Calculated properties

thermal ALD, Co(tmeda)Cl2 → H2O, Co on Co(0001), doses: 10 Pa for 2 s then 100 Pa for 10 s, with 5 s purges, tmeda: tetramethylethylenediamine; a mean-field microkinetic model on RPBE//rev-vdW-DF2 (worse than guessing on published processes) (remark: this model missed its lab check; the model has no sink for the precursor's carbon, so any that stays limits growth; no growth of Co; that may be false, as this functional puts deposition too far uphill); net Co growth per cycle (100 °C): 0.00 atoms/nm²; net Co growth per cycle (200 °C): 0.00 atoms/nm²; net Co growth per cycle (300 °C): 0.00 atoms/nm²
additional C atom in a-Ta4N5, avg. over cells, w/o ZPE; PBEsol on rescaled r²SCAN geometries (remark: not checked against measurements; a most stable site has a host atom moved to another place, and a lower one may have been missed; an unconverged hop may be higher; a cell of the glass isn't fully settled; the settled glass's own saddles weren't calculated, which makes the barrier unsure; for H in metallic glasses such barriers are mostly above the measured ones; a learned potential made the glass); activation energy of diffusion: 3.80 eV
monoclinic HfO2, vacancy–nitrogen defect pair (VO–NO), 4-fold Hf-coordinated O site (mean distance 2.20 Å) and 3-fold Hf-coordinated O site (mean distance 2.08 Å), total magnetic moment 0 μB for q = +1 and 1 μB for q = 0; HISS (remark: this method missed its lab check); transition level above valence band (+1/0): 4.68 eV; transition level below conduction band (+1/0): 1.90 eV
Pt in Fm-3m, Sc on Pt's site at the 1/2⟨110⟩ 60° dislocation, Burgers vector 1/2⟨110⟩, line along ⟨110⟩, glide plane (111), one defect per 8.3 Å of line; GGA-PBEsol; distance from Sc to its nearest atom (at the core): 2.69 Å; Löwdin charge of Sc (at the core): 0.32 e; distance of its best site from the core's centre: 4.6 Å; excess Voronoi volume of its best site in the clean core: 5.8 %
amorphous indium gallium oxide with an atomic In:Ga ratio of 1:5, O atom (bonded to 3 Ga; 2.87 Å from the defect) at interstitial H (charge -1; as H on metal; nearest metals Ga at 1.6 Å, In at 2.3 Å, Ga at 3.0 Å, In at 3.1 Å and Ga at 3.2 Å); LAK on r²SCAN geometries (remark: such values missed their lab check; a learned potential made the glass; usually not the lowest form at this charge); quadrupole coupling C_Q of ¹⁷O: 4.71 MHz
CuAu-I ordered InGaAs2, vacancy–tin defect pair (VAs–SnIn), In and Ga in alternate (001) planes (the real alloy is mostly random), charge 0, atom: Sn with 3 As at 2.66 to 2.73 Å and 1 In at 3.23 Å, part of the defect; HSE06 ΔSCF on r²SCAN geometries (remark: such values missed their lab check, which had only other elements; one k-point can split like atoms by about 0.3 eV); core-level Sn 3d binding-energy shift (relative to Sn on In's site at charge +1): -1.00 eV
CoSi in P2_13, randomly distributed Si vacancies, defect concentration 12% on the Si sublattice, 6.2 per 100 sites overall, FM starting configuration; GGA-PBEsol (remark: not fully relaxed); root-mean-square displacement of the atoms from their lattice sites: 0.07 Å; largest principal strain against the perfect crystal at equal volume (in any cell, uncertain by up to 2 points): 0.2 %
previously adsorbate-free (110) face of rutile-structure GeO2 loaded with 5.6 HF per square nanometer, reaction HF(g) → HF(surface, split or whole), surface area of 1.07 nm² per cell; rev-vdW-DF2//r²SCAN+rVV10 (remark: not checked against measurements; sensitive to the slab's thickness); mean reaction energy (from zero up to this coverage): -1.37 eV; mean reaction energy (from 3.7 per nm² up to this coverage): -1.18 eV
VSi2 in P6222, O migration by the interstitial mechanism; PBEsol on rescaled r²SCAN geometries (remark: not checked against measurements; a lower path may have been missed); migration barrier for diffusion in three dimensions (without zero-point energy): 0.68 eV; migration barrier for diffusion in three dimensions (with zero-point energy from r2SCAN): 0.66 eV
bare (0001)-oriented β-Si3N4 surface, surface N atom (bonded to H and 2 Si; 0.3 Å below the adsorbate-free surface's top heavy atom) beside reacted Pt(MeCp)Me3 (split into C9H15Pt (on N and Si) and H (on N)), coverage 0.67 × 10¹⁴ cm⁻²; r²SCAN+rVV10 (remark: the surface is metastable, as it has a lower form; other products may be lower); bond length N-H: 1.01 Å; shortest bond length N-Si: 1.71 Å; longest bond length N-Si: 1.72 Å
amorphous indium zinc oxide with an atomic In:Zn ratio of 2:1, O atom (neighbours In at 2.10 Å (which has 4 O), In at 2.11 Å (5 O), In at 2.17 Å (5 O); 1.89 Å from the defect) at an O vacancy (charge +2; the missing O was bonded to 2 In and 1 Zn; nearest metals In at 2.4 Å, Zn at 2.6 Å, In at 2.8 Å, In at 3.0 Å and In at 3.1 Å); LAK on r²SCAN geometries (remark: such values missed their lab check; a learned potential made the glass); quadrupole coupling C_Q of ¹⁷O: 3.22 MHz; field-gradient asymmetry η: 0.66
silicon oxycarbide (amorphous, 9 at% C, 0 at% H, model formula Si42C10O64), reaction Si-O + CH3OH → Si-OCH3 + H-O of one molecule with one Si-O bond, at a typical Si–O–Si linkage of 129°, breaking bond 1.66 Å, target Si bonded to 3 O and 1 C, leaving O to 2 Si; transition-state theory on r²SCAN+rVV10 (remark: not checked against measurements; the glass is a bond-switching model; may be several orders of magnitude too high; no tunnelling or back reaction); log10 of the rate constant in s⁻¹ (once the molecule is beside the bond, 25 °C): -27.3; log10 of the rate per bond in s⁻¹ (in equilibrium with the gas at 1 bar, 25 °C): -27.3
unsupported 6-cation-layer Hf0.5Zr0.5O2 (101) slab cleaved from the tetragonal P42/nmc phase, indexed on a 3.6 × 3.6 × 5.2 Å cell, Hf and Zr in alternate planes, bare, doped with 1 Y for Hf and 1 interstitial H per 45 Å² cell, dopants in the second cation layer; PBEsol on r²SCAN+rVV10 geometries (remark: not checked against measurements; the doped film is only metastable); solution energy (taking up bixbyite Y2O3 and H2O and giving off monoclinic HfO2): -0.311 eV per Y; change on doping in the vacuum-level step (face near the dopants minus far face): 0.02 eV
SiH3N(C(CH3)(NCH(CH3)2))(CH(CH3)2)/Cu(111) adsorption system; rev-vdW-DF2 (remark: a lower, chelated state may have been missed); longest Si-H bond length within the adsorbate: 1.65 Å
cyclo[CH(SiI3)CHCHCHCH]* + * → cyclo[CH(SiI2)CHCHCHCH]* + I* on Ni/Si-terminated NiSi(010), Miller indices referred to axes with b < a < c; harmonic transition-state theory on r²SCAN+rVV10//rev-vdW-DF2 (remark: the same calculation in rev-vdW-DF2 missed its lab check on barriers); log10 of the forward rate constant in s⁻¹ (200 °C): 7.4; log10 of the forward rate constant in s⁻¹ (300 °C): 8.3; log10 of the forward rate constant in s⁻¹ (400 °C): 9.0; log10 of the reaction probability per collision from the gas (300 °C): 0.0
NH3 adsorbed on Rh(211) precovered with 1.7 (MeCp) per nm², 1.78 nm² cell; r²SCAN+rVV10//rev-vdW-DF2 (remark: the same calculation in rev-vdW-DF2 missed its lab check on clean surfaces; the layer has a lower arrangement that the search missed; the slab's lower magnetic state isn't used; the clean surface's cell may differ in width); change in adsorption energy from the clean surface (positive if weaker): 0.24 eV
a-InGaZnO (In:Ga:Zn = 1:2:1), O atom (bonded to 1 In, 2 Ga and 1 Zn; 2.86 Å from the defect) at an O vacancy holding two H (charge 0; as two H on metals; the missing O was bonded to 1 In, 1 Ga and 1 Zn; nearest metals Zn at 1.8 Å, Ga at 2.1 Å, In at 2.6 Å, Ga at 3.1 Å and Ga at 3.2 Å); r²SCAN (remark: not checked against measurements; a learned potential made the glass; with the core hole its sign may differ); initial-state O 1s binding-energy shift (relative to its element's mean in the defect-free film): 0.39 eV; initial-state O 1s binding-energy shift (relative to the same atom without the defect): 0.11 eV
gas-phase dissociative electron attachment e⁻ + As(NHMe)3 → As(NHMe)2⁻ + NHMe; CCSD(T)//ωB97X-D3(BJ) (remark: not checked against measurements); thermochemical threshold energy at 0 K: 1.97 eV
amorphous In-Ga-Zn oxide (In:Ga:Zn = 2:1:3), Zn atom (bonded to 4 O and 1 H; to 4 O without the defect; 1.92 Å from the defect) at interstitial H (charge -1; as H on metal; nearest metals Zn at 1.5 Å, Zn at 1.8 Å, Zn at 1.9 Å, Zn at 2.9 Å and Zn at 3.4 Å); r²SCAN (remark: such values missed their lab check; a learned potential made the glass; usually not the lowest form at this charge; includes a lasting rearrangement of the glass); quadrupole coupling C_Q of ⁶⁷Zn: 17.0 MHz; field-gradient asymmetry η: 0.76
wurtzite AlN, rhenium-on-aluminum substitution (ReAl), total magnetization (μB): 0 for q = 0, 1 for q = -1, metastable minimum for q = -1; DD-r²SCAN (remark: such values missed their lab check); vertical emission energy if radiative (electron capture at charge 0): 0.81 eV; vertical photoionization energy (electron release from charge -1): 2.37 eV; vertical emission energy if radiative (hole capture at charge -1): 4.28 eV; vertical photoionization energy (hole release from charge 0): 5.84 eV
Al0.25Ga0.75N with Si3N4 films on its polar faces, Al atom (bonded to 3 N at 1.89 to 1.95 Å; 1.8 Å from the defect's centre; 5.8 Å into the Al0.25Ga0.75N from the interface at the metal face (0001) of Al0.25Ga0.75N) at an N vacancy (charge 0; spin moment 1 μB; 5.8 Å into the Al0.25Ga0.75N from the interface at the N face (000-1) of Al0.25Ga0.75N) in a stack; r²SCAN ΔSCF on HSE06 geometries (remark: atoms' shifts narrowly missed their lab check; one small model of the interface; the mean of any spin-split line; the frozen core made Al's shifts 12% off in test molecules); core-level Al 2p binding-energy shift (relative to the mean line inside the Al0.25Ga0.75N without the defect): -0.08 eV
GaN with SiO2 films on its polar faces, O atom (bonded to 2 Si at 1.56 to 1.71 Å with an angle of 144°; 2.3 Å from the defect's centre; 4.7 Å into the amorphous SiO2 from the interface at the N face (000-1) of GaN) at an O vacancy (charge +2; 4.1 Å into the amorphous SiO2 from the interface at the N face (000-1) of GaN) in a stack; HSE06 ΔSCF (remark: atoms' shifts narrowly missed their lab check; one small model of the interface); core-level O 1s binding-energy shift (relative to the mean line inside the amorphous SiO2 without the defect): 2.91 eV
the aqueous cleavage of the Si-O bond of Si(OH)2F-OH by acid hydrolysis with H3O⁺, 3 further explicit waters, etchant at 1 mol/L, associative path; B3LYP-D4/C-PCM (remark: this method missed its lab check; probably too high, as the hydronium must stay beside the bond); Gibbs energy rise at 25 °C (between the two points that set ωB97M-V's barrier): 61.6 kJ/mol
β-ZrF4(100) with one added ZrF4 unit, ligand transfer F* + B(CH3)3 → CH3* + BF(CH3)2, which hands CH3 to the added Zr atom (originally bonded to 6 F), 1.54 nm² cell; RPBE//r²SCAN+rVV10 (remark: not checked against measurements); adsorption energy before reaction (negative if bound): 0.31 eV; reaction energy (from the separated reactants to the separated products): 0.90 eV; reaction energy (from the separated reactants to the adsorbed products, before desorption): 0.93 eV; desorption energy of the gaseous product: -0.03 eV
fragmentation of adsorbed SiH3Cl into adsorbed SiH2Cl and one hydrogen adatom on the Si-terminated (111) face of C54 TiSi2 precovered with fluorine at an areal density of 15.4 atoms/nm², in-plane cell area 1.36 nm²; harmonic transition-state theory on optB88-vdW//rev-vdW-DF2 (remark: the same calculation in rev-vdW-DF2 missed its lab check on clean surfaces' barriers; the layer has a lower arrangement that the search missed; the barrier may be too high, as the path starts above the reactants' lowest state; the surface itself rearranges; counts from the reactant's rearranged layer; the top may be too high, as its layer is in a higher form than the reactant's; may include a further rebuilding of the surface); log10 of the reaction probability per collision from the gas (300 °C, if the layer doesn't block it): -20.6
α-cristobalite SiO2(101) with 4.9 single silanols per nm², band of the O-H stretch of OH bonded to Hf and Si (one mode per cell) at the reacting site after the step O-HfCl2(OH)* + H2O → O-HfCl(OH)2* + HCl (earlier: HfCl4 binds at O-H and loses Cl as HCl, then H2O replaces the grafted group's Cl with OH, releasing HCl), 1.6 nm² cell; GGA-PBEsol (remark: not checked against measurements; the product may have lower forms; rough, from few k-points); infrared intensity (per cell, summed over both in-plane directions): 160 km/mol
amorphous In-Ga oxide (In:Ga = 1:1), O atom (of a hydroxyl; neighbours Ga at 1.90 Å (which has 5 O), In at 2.08 Å (5 O); H at 0.966 Å; 0.97 Å from the defect) at interstitial H (charge +1; as a hydroxyl; nearest metals In at 2.5 Å, Ga at 2.5 Å, Ga at 2.7 Å, Ga at 3.1 Å and Ga at 3.1 Å), 1 eV broadening, energy scale calibrated to ZnO's measured peak; r²SCAN with half a core hole (remark: such values missed their lab check; a learned potential made the glass; includes a lasting rearrangement of the glass); onset of the O K-edge absorption (where the cross-section reaches 0.25 Mb): 534.25 eV; centroid of the O K-edge absorption (over 528 to 548 eV): 540.23 eV; peak energy of the O K-edge absorption (1st of 3 peaks): 536.8 eV; peak energy of the O K-edge absorption (2nd of 3 peaks): 538.4 eV; peak energy of the O K-edge absorption (3rd of 3 peaks): 547.3 eV
TiB2 in P6/mmm, AlB2-type structure, in shear on (0001) along [2-1-10], other stresses relaxed; r²SCAN; shortest Ti-B distance (among the unstrained crystal's neighbours, at the highest stress): 2.23 Å; longest Ti-B distance (among the unstrained crystal's neighbours, at the highest stress): 2.78 Å; shortest B-B distance (among the unstrained crystal's neighbours, at the highest stress): 1.74 Å; longest B-B distance (among the unstrained crystal's neighbours, at the highest stress): 1.75 Å
first transition state in the aqueous cleavage of the Si-O bond of Si(OH)3-OB(OH)2 (a cluster model of borosilicate glass) by H3PO4 with H3O⁺, 3 further explicit waters, etchant at 1 mol/L, its parts already together, associative path; at this point: Si-O forms; B3LYP-D4/C-PCM; Si-O distance (bond to the leaving group): 1.675 Å; magnitude of the imaginary frequency: 133 cm-1; Si-O distance (forming bond): 2.348 Å; angle between the forming bond and the bond to the leaving group: 177 degrees
parallel bilayer GaSe sliding from the AbbA BccB to the AbbA CaaC configuration, under +2% biaxial strain, stacking listed bottom to top, anions in uppercase; rev-vdW-DF2 (remark: the same calculation in r2SCAN+rVV10 missed its lab check; sensitive to the choice of valence shells); width of a shear domain wall (Frenkel-Kontorova model): 3.95 nm
clean Ir(111), C atom (in C14H17Ru; bonded to H, 2 C and Ru; one of 7 alike) of the adsorbed product of the step Ru(EtCp)2 → C14H17Ru* + H* (Ru(EtCp)2 dissociates at a C-H bond of an ethyl's CH3), coverage 0.98 × 10¹⁴ cm⁻²; PBEsol ΔSCF on r²SCAN+rVV10 geometries (remark: not checked against measurements; the product may have lower forms; a charge-transfer final state, so the main line may lie higher); core-level C 1s binding-energy shift (relative to C bonded to H, 2 C and Ru in gaseous Ru(EtCp)2, the lower in binding energy of 2 such, after adding the adsorbate-free surface's work function): 0.51 eV
diffusion of the interstitial B along the (211) twin boundary in C11b WSi2; r²SCAN (remark: not checked against measurements; some host atoms leave their sites in the lowest form); segregation energy from the same defect in bulk WSi2 (negative if bound): -1.71 eV